DFT results

gaseous Fe2(C4H14NSi2)4 (C4H14NSi2 has SMILES C[SiH](C)[N-][SiH](C)C) (from the crystal with space group P-1, 1 formula unit per primitive cell) was studied in r2SCAN on an unrelaxed geometry taken from a crystal (remark: the crystal's bond lengths may be wrong, to judge by measurements), where its energy of the S = 4 state relative to the broken-symmetry S = 0 state equals 39.0 kJ/mol, its energy of the S = 3 state relative to the broken-symmetry S = 0 state equals 108 kJ/mol, its energy of the S = 2 state relative to the broken-symmetry S = 0 state equals 148 kJ/mol, its energy of the S = 1 state relative to the broken-symmetry S = 0 state equals 249 kJ/mol, its energy of the S = 5 state relative to the broken-symmetry S = 0 state equals 411 kJ/mol and its energy of the S = 0 state relative to the broken-symmetry S = 0 state equals 474 kJ/mol.